Q: What does harmonic transition-state theory on rev-vdW-DF2 give for Mo(C6H6)2* → Mo(C6H6)* + C6H6* on Mo(110) with 1.1 C6H6/nm² preadsorbed (1.75 nm² surface supercell) (remark: this method missed its lab check on clean surfaces' barriers; the barrier may be too high, as the path starts above the reactants' lowest state; a lower path, on which other bonds change too, may exist; the path may rise further; any barrier to entering the layer is left out; only an estimate, as no saddle converged; may be too fast, as any rise to the separated fragments isn't counted)?
A: The log10 of the reactive uptake coefficient at 300 °C, excluding site blocking by the layer is -1.7.

Task: estimate the LAK on r2SCAN geometries result for an O atom (neighbours Ga at 1.90 Å (which has 4 O), Ga at 1.91 Å (4 O), Ga at 1.93 Å (4 O); 2.78 Å from the defect) at an O vacancy (charge 0; the missing O was bonded to 2 Ga and 1 Zn; nearest metals Ga at 1.7 Å, Zn at 1.7 Å, Ga at 2.4 Å, Ga at 3.2 Å and Ga at 3.5 Å) in amorphous ternary oxide containing gallium and zinc in a mole ratio of 2 to 1 (remark: such values missed their lab check; a learned potential made the glass).
Answer: ¹⁷O quadrupole coupling constant (C_Q) 5.89 MHz and asymmetry ηQ of the quadrupole coupling tensor 0.18

Task: estimate the RPBE on r2SCAN geometries result for substitutional Y on the Ru site in amorphous Ru80P20 (average over sites) (remark: not checked against measurements; a learned potential made the glass).
Answer: E_sub (vs. bulk Y and bulk Ru) -0.54 eV

Task: estimate the r2SCAN+rVV10 result for a 3-atom Sn cluster on α-cristobalite SiO2(101) with 2.4 OSiMe3 and 2.4 OH per nm² (unreacted with the surface) (remark: this method missed its lab check; may include a change of the surface itself; an atom lies within the surface; the flat form isn't level).
Answer: heaped or upright form energy, taken relative to the flat-lying form -0.07 eV

Q: What does RPBE at r2SCAN's lattice give for Cl on Se's site next to interstitial H in zinc-blende ZnSe (F-43m) (charge 0, C2v symmetry, local vibrational mode: the 2nd highest of 4, a bend or wag of H across its bonds to Zn and Zn)?
A: The harmonic mode frequency ω (64-site supercell, Brillouin zone sampled at one point) is 769 cm-1.

Task: estimate the DFT (r2SCAN) result for an In atom (with a share of the trapped electrons; neighbours O at 2.14, 2.15, 2.18 and 2.19 Å; nearest metal Ga at 2.68 Å; 1.75 Å from the defect) at an O vacancy (charge 0; the missing O was bonded to 1 In and 2 Ga; nearest metals Ga at 1.6 Å, In at 1.7 Å, Ga at 2.2 Å, Zn at 2.9 Å and In at 3.1 Å) in amorphous In-Ga-Zn-O (In:Ga:Zn = 2:3:1) (remark: such values missed their lab check, which had only other elements; a learned potential made the glass).
Answer: ¹¹⁵In NQCC (C_Q) 216 MHz and asymmetry ηQ of the quadrupole coupling tensor 0.73

Q: What does binary-encounter-Bethe (BEB) theory on G0W0 levels//ωB97X-D3(BJ) give for gaseous MoH2F3 (name: trifluorodihydridomolybdenum) (remark: not checked against measurements)?
A: The electron-impact total ionization cross section (TICS) at 10 eV is 0.0117 Å², the electron-impact total ionization cross section (TICS) at 12 eV is 0.158 Å², the electron-impact total ionization cross section (TICS) at 15 eV is 0.515 Å², the electron-impact total ionization cross section (TICS) at 20 eV is 2.15 Å², the electron-impact total ionization cross section (TICS) at 30 eV is 4.93 Å² and the electron-impact total ionization cross section (TICS) at 50 eV is 7.59 Å².

Task: estimate the B2GP-PLYP-D3(BJ)//ωB97X-D3(BJ) result for the gas-phase ion-pair formation e⁻ + SiCl3(hfac) → SiCl2(hfac)⁺ + Cl⁻ + e⁻ (hfac: hexafluoroacetylacetonato) (remark: not checked against measurements).
Answer: reaction threshold energy from thermochemistry at 0 K 6.56 eV